| Crystal | Symmetry | Case | Functional | Remark | Result | experiment |
|---|---|---|---|---|---|---|
| CuCoSi4 | R-3m, No. 166 | +4.5% biaxial strain in the (0001) plane ({111} of the parent cubic lattice) | PBEsol | - | electronic density of states near the Fermi level (within about 0.4 eV) 0.337 states/eV per atom | - |
| HfCl4 | P2/c | - | PBEsol | - | calculated band-gap energy 3.9 eV | - |
| WNbS4 | Cm, No. 8 | sheet, layer number N = 1 | PBE+D3(BJ) | - | cleaving energy 0.6 J/m² | - |
| Ge2Sn | P3m1, No. 156 | In_Sn defect (site 2 of 2), on 1 of 8 sublattice sites | AM05 | doubtful: it includes the strain energy of another functional's geometry | substitution energy E_sub 0.3 eV | - |
| LiOH | P4/nmm | sheet, 1 layer | PBE+D3(BJ) | - | formation energy -1.5 eV per atom | - |
| calcium sulfide | I4/mmm, No. 139 | (001) biaxial strain, ε∥ = -1.5% | PBE | - | cell parameter a 3.975 Å; c-axis lattice parameter 5.754 Å | - |
| ordered Ga0.5Al0.5As | Pmn21, No. 31 | (1 1 0) facet, 10.8 Å thick layer | PBE+SOC | - | IP 4.9 eV | - |
| rutile-type zinc fluoride | - | (0 0 1) facet, 4.8 Å thick layer | HSE06@PBE | - | calculated band-gap energy 6.1 eV | bulk ZnF2 (P42/mnm): band gap = 7.0 eV |
| SnAl2PbO6 | R3, No. 146 | - | LDA | - | average electron effective mass 0.55 m0 | - |
| ordered NbAs1.5P0.5 | C2/m, No. 12 | (1 0 0) facet, 4.6 Å thick layer | PBE | - | workfunction 4.6 eV | - |
| AlB3P4 | C2/m, No. 12 | - | rVV10 | - | volume per atom 17 Å³ per atom | - |
| CoNiAl2 | P21 | neutral Al-on-Ni antisite, 32-atom cell, from the pure elements | r2SCAN | - | defect formation enthalpy ΔHf 0.6 eV | - |
| MoRu | P-6m2 | (11-20) surface, 5.5 Å film | PBEsol | - | workfunction 4.4 eV | - |
| CSi5 | P3m1, No. 156 | V_Si^{×} defect (site 5 of 5), 24-atom host supercell | PBEsol | doubtful: the result may have an error that comes from the set-up or the analysis | mean outward displacement of first-shell atoms from the defect site 0.176 Å | - |
| PtIr | C2/m, No. 12 | - | MACE-MPA-0 (machine-learned potential) | - | volume per atom 15 Å³ per atom | - |
| CdI2-type nickel dioxide | - | sheet, N = 3 layers | rev-vdW-DF2 | - | mean distance to the closest neighbouring atom 1.876 Å; z_max − z_min of the atomic positions 10.61 Å; average layer-to-layer distance 4.360 Å | - |
| ordered Mg0.5Cd0.5S | Cm, No. 8 | - | PBEsol | - | average high-frequency dielectric constant 5.051; long-wavelength refractive index n∞ averaged over polarisation directions 2.247 | - |
| cubic gallium phosphide | - | Ge_Ga defect, on 1 of 16 sublattice sites | PET-OMat-S (machine-learned potential) | - | substitution energy E_sub 1.0 eV | - |
| AlGa2ScO6 | Cm, No. 8 | V_O^{×} defect (next to 1 Ga), pure-element reservoirs, 30-atom supercell | r2SCAN | doubtful: it includes the strain energy of another functional's geometry | defect formation enthalpy ΔHf 5.2 eV | - |
| W2ThLaB8 | Amm2, No. 38 | - | revTPSS | doubtful: it includes the strain energy of another functional's geometry | formation energy -0.6 eV per atom | - |
| PtMo3Te8 | Pmm2 | - | PBE | doubtful: it includes the strain energy of another functional's geometry | formation energy -0.2 eV per atom | - |
| ordered Sn0.125Si0.375Ge0.5 | C2, No. 5 | Fe_Si defect (site 2 of 3), on 1 of 12 sublattice sites | PBEsol | - | net magnetic moment of the simulation cell (spin only) 2 μB; maximum site-projected spin moment 1.854 μB | - |
| SnGeSe2 | Pmc21 | - | rVV10 | - | bulk elastic modulus 29 GPa | - |
| dhcp aluminum | - | (10-10) facet, 9.9 Å thick layer | PBE | - | γ_surf 0.9 J/m² | Al (fcc, Fm-3m): mean surface energy = 1.1 J/m² |